Computed values

1. bare Ta(110) surface, surface Ta atom (bonded to 10 Ta, and to Cl and Si of the adsorbate; 0.1 Å above the adsorbate-free surface's top heavy atom) beside reacted Si2Cl6 (split into ClSi (on Ta), 5 × Cl (on Ta) and Si (on Ta)), surface concentration Γ = 0.81 nm⁻²: r2SCAN ΔSCF on r2SCAN+rVV10 geometries (remark: its lab check passed, but had no case like this; other products may be lower) core-level Ta 4f7/2 binding energy (from the Fermi level, calibrated to one measured line) 22.16 eV, core-level Ta 4f7/2 binding-energy shift (relative to the substrate's own line) 0.59 eV, initial-state part of the Ta 4f7/2 shift (relative to the substrate's own line) 0.65 eV, final-state (screening) part of the Ta 4f7/2 shift (relative to the substrate's own line) -0.06 eV